DFT results

SrCaAu2Pb2 (space group P-3m1) (on the lattice of SrCaAu2Sn2) was studied in PBEsol, where its density of states within about 0.2 eV of the Fermi level equals 0.304 states/eV per atom.
Within PBEsol, intermetallic MnFe4Pt3 (space group Pm) (+1% biaxial strain in the (001) plane) is found to have a volume of 12.8 Å³ per atom.
Within LDA, Hf3VCo4 (space group P4/mmm) (remark: doubtful) is found to have an energy of formation of -0.30 eV per atom.
the lithium zinc titanium oxide Li2ZnTi3O8 (space group P213) (+1.6% biaxial strain in the (001) plane) was studied in PBEsol, where its lowest optical phonon at the zone centre (negative if imaginary) equals 87.25 cm⁻¹, its mean electronic relative permittivity equals 4.978 and its long-wavelength refractive index (mean over directions) equals 2.231.
AlB2N2P (space group P3m1) (at 4 GPa) was studied in HSE06, where its calculated smallest direct gap equals 1.938 eV.
BGa2InP4 (space group P-42m) was studied in HSE06, where its calculated smallest direct gap equals 1.546 eV.
Within PBEsol, Pb2ZrTiO6 (PZT 50/50) (space group P4/mmm) is found to have a hole mass (harmonic mean over directions) of 0.432 m_e.
Within PET-MAD-S 1.6 (machine-learned potential), chalcopyrite AgAlSe2 (space group I-42d) is found to have an energy of formation of -0.74 eV per atom.
Within PBEsol, the lanthanum yttrium scandium oxide La3YSc2O6 (space group C2/m) (+0.5% uniaxial strain along [001]) is found to have a density of states within about 0.4 eV of the Fermi level of 0.337 states/eV per atom, an energy relative to the unstrained cell of 0.203 meV/atom and a uniaxial stress, positive in tension of 0.695 GPa.
Within optPBE-vdW, intermetallic MgIrCuZn (space group Pmmm) is found to have an energy of formation of -0.26 eV per atom.
the indium gallium aluminum arsenide In2Ga3Al3As8 (space group P3m1) was studied in r2SCAN, where its volume equals 24.2 Å³ per atom.
Within r2SCAN+rVV10, the indium gallium aluminum phosphide In2Ga3Al3P8 (space group P3m1) is found to have a calculated band gap of 1.42 eV.
Within PET-OMat-S (machine-learned potential), intermetallic MoWIr4Cd2 (space group P4/mmm) (remark: without LO-TO splitting) is found to have a top optical phonon of 217 cm⁻¹.
Within PET-OMat-S (machine-learned potential), Co2AuCu2In (space group P3m1) is found to have an elastic constant C11 of 213.9 GPa, an elastic constant C12 of 111.9 GPa, an elastic constant C13 of 79.48 GPa, an elastic constant C33 of 245.6 GPa and an elastic constant C44 of 27.48 GPa.
Within MS1, Cu4GeMg2S8Si (space group Amm2) (remark: doubtful: it includes the strain energy of another functional's geometry) is found to have an energy of formation of -0.67 eV per atom.
Experimentally, unstrained KNiF3 (perovskite, Pm-3m) has an ordered moment of 2.2 μB (for Ni). cubic perovskite potassium nickel trifluoride (+1.5% biaxial strain in the (001) plane, other dimensions held) was studied in r2SCAN, where its largest spin moment on one atom equals 1.711 μB, its energy relative to the unstrained cell equals 3.043 meV/atom and its mean in-plane stress, positive in tension equals 3.063 GPa.
S4Se2Sn2Zr (space group Cm) (+2.4% uniaxial strain along [010]) was studied in rev-vdW-DF2, where its calculated band gap equals 0.29 eV.
Hg7Se5Te2 (space group R3m) was studied in PET-OMAD-S (machine-learned potential), where its bulk modulus equals 46 GPa.
Pb3HgTe4 (space group P-43m) was studied in LAK (remark: doubtful: it includes the strain energy of another functional's geometry), where its energy of formation equals -0.22 eV per atom.
LaLuO3 (lanthanum lutetium oxide) (space group P3m1) was studied in PBEsol, where its density equals 8.412 g/cm³, its mean distance to the nearest neighbour equals 2.270 Å, its lattice constant a equals 3.748 Å, its lattice constant c equals 5.873 Å and its mean distance from the Lu site to its 4 nearest neighbours equals 2.183 Å.
the tungsten molybdenum selenide WMo3Se8 (space group P-6m2) was studied in GW (G0W0 from r2SCAN), where its calculated smallest direct gap equals 1.947 eV.
intermetallic Ni3AuCu2 (space group P6/mmm) was studied in PET-OMat-S (machine-learned potential), where its bulk modulus equals 133 GPa.
the sodium lanthanum selenide NaLa2Se3 (space group P-3m1) was studied in PBEsol, where its volume equals 27.4 Å³ per atom.
Within mBJ, Ba2Cu2O2S2Zn (space group I4/mmm) (on the lattice of Sr2Cu2ZnO2S2) is found to have a calculated smallest direct gap of 2.322 eV.